First-principles data

Task: estimate the HISS + transition-state theory with a kT/h prefactor result for an O vacancy near the interface of Al-doped HfO2/SiO2 on Si(001) (0.8 Å into the amorphous SiO2 from interface 2, the first interface of SiO2 with HfO2, total charge +1, reaction: among the atoms of Si-H-Si, a step that breaks Si-H, O-Si and Hf-O and forms Si-Si, O-Hf, O-Hf, O-H, O-Hf and O-Al) (remark: one path at one site in one model; a more direct path may be much lower; an end point may not be fully relaxed; may include a change elsewhere in the stack; the products have a lower arrangement; not checked against measurements).
Answer: log10 of the reverse-reaction rate per second with zero-point vibrational energy correction, 125 °C -6.0 and log10 of the reverse-reaction rate per second with zero-point vibrational energy correction, 400 °C 2.0

Task: estimate the binary-encounter-Bethe (BEB) theory on G0W0 levels//ωB97X-D3(BJ) result for gaseous SiI(OMe) (name: iodo(methoxo)silicon) (remark: not checked against measurements).
Answer: total ionization cross section at an incident electron energy of 10 eV 0.248 Å², total ionization cross section at an incident electron energy of 12 eV 1.53 Å², total ionization cross section at an incident electron energy of 15 eV 3.67 Å², total ionization cross section at an incident electron energy of 20 eV 6.83 Å², total ionization cross section at an incident electron energy of 30 eV 10.9 Å² and total ionization cross section at an incident electron energy of 50 eV 13.5 Å²

Task: estimate the PBEsol on r2SCAN+rVV10 geometries result for Bi/Ta co-substituted anatase TiO2 with 1 Bi and 1 Ta on the Ti sublattice per 16 f.u. (lowest arrangement found, stress-free, space group P1, the ideal anatase cell's axes a ≤ b) (remark: not checked against measurements).
Answer: mean Z*aa(Ta) 7.28 e, avg. Ta Born effective charge (BEC, bb component) 6.82 e, mean cc component of the Born effective charge tensor of Ta 6.93 e, mean Z*aa(O) -3.14 e, avg. O Born effective charge (BEC, bb component) -3.15 e and mean cc component of the Born effective charge tensor of O -2.76 e

Q: What does B3LYP-D4/C-PCM give for the first transition state of OH⁻-induced aqueous scission of the Si-Si bond in Si(OH)3-SiH2SiH3, a silicon cluster model (3 further explicit waters, etchant at 1 mol/L, associative path; at this point: Si-O forms)?
A: The Si-Si bond distance (bond to the leaving group) is 2.332 Å, the magnitude of the imaginary wavenumber is 139 cm-1, the silicon–oxygen separation along the forming bond is 2.444 Å and the angle between the forming bond and the leaving-group bond is 78 °.